Formula & Space group & Case & Theory & Remark & Result \\
\hline
the reaction Hf(N(CH3)2)2N* → Hf(N(CH3)2)N* + N(CH3)2* on Hf/N-terminated HfN(100) & - & - & rev-vdW-DF2 & this method puts whole depositions too far uphill; the program warned about an electronic state & reaction energy (each species adsorbed separately) 1.08 eV \\
Pca2₁ HfO$_{2}$ & - & ε$_{xx}$ = ε$_{yy}$ = +2% referred to the polar phase's (111) plane, this phase's own lowest-energy orientation & HSE06 on r²SCAN+rVV10 geometries & not checked against measurements & highest filled level relative to the polar Pca21 film's (aligned at the anions) 0.00 eV; lowest empty level relative to the polar Pca21 film's (aligned at the anions) 0.00 eV \\
gas-phase reaction GaH2(NEt2) → GaH + HNEt2 & - & - & transition-state theory on CCSD(T)//PBE0-D3(BJ) & not checked against measurements & log10 of the high-pressure rate constant in s⁻¹ (200 °C) -13.0; log10 of the high-pressure rate constant in s⁻¹ (300 °C) -8.4; log10 of the high-pressure rate constant in s⁻¹ (400 °C) -5.1 \\
amorphous In-Ga mixed oxide with a molar In-to-Ga ratio of 1:2 & - & In atom (bonded to 5 O; 2.18 Å from the defect) at an O vacancy (charge +2; the missing O was bonded to 4 In; nearest metals In at 2.0 Å, In at 2.2 Å, In at 2.5 Å, Ga at 3.2 Å and In at 3.5 Å) & r²SCAN & not checked against measurements; a learned potential made the glass; includes a lasting rearrangement of the glass; without the cell's charged background, about 0.2 eV higher per unit of positive charge; with the core hole its sign may differ & initial-state In 1s binding-energy shift (relative to its element's mean in the defect-free film) 0.24 eV; initial-state In 1s binding-energy shift (relative to the same atom without the defect) -0.13 eV \\
clean W(110) surface & - & H2O adsorbed on a full inhibitor layer of ethanol (bound by EtOH → C2H5O* + ½ H2; 6.7 per nm²), lateral cell area: 1.48 nm² & r²SCAN+rVV10 & includes a rearrangement of the surface & change in the cell's dipole moment on adsorption (positive if its positive end points outward) 0.03 e Å; change in work function on adsorption -0.04 eV; zero-point correction to the adsorption energy 0.07 eV; harmonic entropy of adsorption (250 °C, 1 bar) -164 J/(mol K) \\
dissociation of adsorbed CH into adsorbed C and H atoms on the Al/Co-terminated CoAl(110) surface & - & - & rev-vdW-DF2 & this method missed its lab check & activation barrier from the adsorbed reactant 0.90 eV \\
amorphous In-Ga-Zn oxide (In:Ga:Zn = 2:1:1) & - & In atom (bonded to 5 O; to 6 O without the defect; 2.19 Å from the defect) at an O vacancy (charge 0; the missing O was bonded to 3 In and 1 Zn; nearest metals Zn at 1.8 Å, In at 1.9 Å, In at 2.1 Å, In at 2.2 Å and In at 3.6 Å) & LAK on r²SCAN geometries & such values missed their lab check, which had only other elements; a learned potential made the glass; includes a lasting rearrangement of the glass & quadrupole coupling C_Q of ¹¹⁵In 158 MHz \\
clean Mo(110) surface & - & reaction Ta(NMe2)5 → Ta(NMe2)4* + NMe2* (Ta(NMe2)5 = pentakis(dimethylamido)tantalum), lateral cell area: 1.12 nm² & RPBE//r²SCAN+rVV10 & r2SCAN+rVV10 missed its lab check on barriers; the saddle covers only part of the step & transition-state energy (relative to the separated reactants) 1.58 eV \\
gas-phase DEA reaction WO$_{2}$Br$_{2}$ + e⁻ → WOBr$_{2}$ + O⁻ & - & - & r²SCAN-D4//ωB97X-D3(BJ) & not checked against measurements; a ground state's spin is unsure & thermochemical threshold energy at 0 K 5.81 eV \\
clean Ru(0001) surface & - & C atom (in CO; bonded to O, and to Ru of the surface; one of 2 alike) of the adsorbed product of the step Co(C5H5)(CO)* → Co(C5H5)* + CO* (earlier: CoCp(CO)2 dissociates at its bond to CO), adsorbed at a surface density of 0.99 × 10¹⁴ per cm² & PBEsol ΔSCF on r²SCAN+rVV10 geometries & its lab check passed, but had no case like this; not fully relaxed in its magnetic state; may be in another magnetic state; the product may have lower forms & core-level C 1s binding energy (from the Fermi level, calibrated to one measured line) 285.68 eV \\
the gas-phase reaction Hf(CH3O)3Cp + C6H5OH → Hf(OC6H5)(CH3O)2Cp + CH3OH & - & second reactant: a molecular model of a phenolic hydroxyl; surface modeled: an oxidised carbon mask, or a resist & ωB97M-V//ωB97X-D3(BJ) & - & Eckart tunneling factor at the highest transition state (100 °C) 1; Eckart tunneling factor at the highest transition state (200 °C) 1; Eckart tunneling factor at the highest transition state (300 °C) 1; Eckart tunneling factor at the highest transition state (400 °C) 1 \\
wurtzite GaN with Be on 18.8% of the cation sites and compensating vacancies on 6.25% of the N sites & - & stress-free, one quasi-random Ga39Be9N45 cell & LDA & the same calculation in r2SCAN+rVV10 missed its lab check & optical permittivity perpendicular to c 5.58; optical permittivity along c 5.72 \\
gas-phase dissociative electron attachment e⁻ + c-C6H12 → C6H11 (SMILES [CH]1CCCCC1) + H⁻ & - & parent molecule: cyclohexane & r²SCAN-D4//ωB97X-D3(BJ) & not checked against measurements & thermochemical threshold energy at 0 K 3.25 eV \\
CuAl$_{2}$ & I4/mcm, no. 140 & freestanding (110) thin film (t = 1.84 nm), 17-layer slab, Al-terminated on both sides, outermost Al–Al interlayer spacing 1.35 Å before relaxation, ordered H adlayer on the top surface at 4.9 atoms/nm² & RPBE on rescaled r²SCAN geometries & this method missed its lab check on elements' work functions & work function (mean of the top and bottom faces) 4.23 eV \\
cubic GaP & - & gallium interstitial (Ga$_{\mathrm{i}}$), charge 0, spin 1/2, about Cs symmetry, nucleus: Ga with 4 P at 2.33 to 2.38 Å, 2.93 Å from the atom with the most spin & r²SCAN on HSE06 geometries & this charge is never the stable one; the state is in doubt; the isotropic part lacks core polarization; in a test radical the isotropic part was over 25% off the all-electron value & isotropic ⁶⁹Ga hyperfine coupling a 77.3 MHz; axial ⁶⁹Ga hyperfine coupling b (A∥ = a + 2b) 0.46 MHz \\
the reaction Ta(CH3)3Cl2* + SiH3* → Ta(CH3)3Cl* + SiH3Cl* on Si-terminated TaSi2(10-12) & - & - & harmonic transition-state theory on rev-vdW-DF2 & this method missed its lab check on barriers; further bonds break past the saddle & log10 of the forward rate constant in s⁻¹ (200 °C, per site at unit coverages) -1.1; log10 of the forward rate constant in s⁻¹ (300 °C, per site at unit coverages) 1.5; log10 of the forward rate constant in s⁻¹ (400 °C, per site at unit coverages) 3.3; log10 of the backward rate constant in s⁻¹ (300 °C, per site at unit coverages) 2.2 \\
WC & P-6m2 & free-standing 0.43 nm diameter [2-1-10] nanowire, 4 atoms per repeat, as W2C2, 300 K, current along the wire & PBEsol + non-self-consistent spin-orbit coupling on rescaled r²SCAN geometries & not checked against measurements; partly reconstructed from the ideal cut & ballistic conductance 2.98 G₀; ballistic conductance per cross-sectional area 1.63 ×10¹⁵ S/m²; ratio to the bulk's ballistic conductance per area 5.45; ratio to the bulk's conductivity (at the same constant relaxation time) 7.00 \\
O-covered Ir(111) (0.25 ML, fcc sites, 2×2) & - & Cl atom (in AlCl2; bonded to Al, and to Ir of the surface) of reacted AlMeCl2 (split into AlCl2 (on Ir and O) and CH3 (on O)), adsorbed at a surface density of 0.98 × 10¹⁴ per cm² & RPBE ΔSCF on r²SCAN+rVV10 geometries & not checked against measurements; other products may be lower & core-level Cl 2p3/2 binding-energy shift (relative to Cl bonded to Al in gaseous AlMeCl2, after adding the adsorbate-free surface's work function) -1.86 eV \\
gas-phase ion-pair formation e⁻ + AlMe2(CF3) → AlMe(CF3)⁺ (rearranged) + CH3⁻ + e⁻ & - & - & r²SCAN-D4//ωB97X-D3(BJ) & not checked against measurements & thermochemical threshold energy at 0 K 9.39 eV \\
zinc blende AlN with Zn on 8.33% of the cation sites and V on 4.17% of the cation sites & - & stress-free, one quasi-random Al42Zn4V2N48 cell & r²SCAN+rVV10 & not checked against measurements & lattice constant a 4.388 Å \\
BP & F$\bar{4}$3m, no. 216 & substitutional Te solute on the P site at a coherent (111) twin boundary, polar rotation twin boundary, defect charge +1, with respect to the same defect in the bulk on the lower-energy side & HSE06 on r²SCAN geometries (VASP) & not checked against measurements; uncertain by about 0.005 eV from the potential step across the fault & site energy (1.0 Å from the fault's middle towards the cation face, in hexagonal stacking) -0.052 eV; site energy (1.6 Å from the fault's middle towards the anion face, in cubic stacking) -0.007 eV \\
amorphous Si$_{3}$N$_{4}$ film surface with NH$_{2}$ and NH site densities of 4.3 and 4.3 nm⁻², respectively & - & reaction [C2H3O2]* + Ru(EtCp)2 → EtCp* + [C2H3O2]Ru(EtCp) (Ru(EtCp)2 = bis(ethylcyclopentadienyl)ruthenium) at a full inhibitor layer of acetic acid (bound by AcOH + NH2* → C2H3O2* + NH3; 4.3 per nm²), lateral cell area: 1.16 nm² & r²SCAN+rVV10 & not checked against measurements; from a constrained structure, not a true saddle; its edge-sharing tetrahedra may be unusually reactive; one patch of a glass that a learned potential made; the slab has a lower form & transition-state energy (relative to the separated reactants) 5.11 eV; activation barrier (from the adsorbed state) 5.96 eV \\
diamond cubic Si & - & substitutional tellurium dopant (Te$_{\mathrm{Si}}$), energetically preferred configuration in each charge state & r²SCAN & - & isotropic principal value of the elastic dipole (positive if it expands the crystal) (charge +2, Fermi level at the valence band top) 8.5 eV \\
gas-phase DEA reaction CuH$_{2}$ + e⁻ → CuH⁻ + H & - & - & B2GP-PLYP-D3(BJ)//ωB97X-D3(BJ) & not checked against measurements; the double hybrid and the other functionals disagree & thermochemical threshold energy at 0 K 0.23 eV \\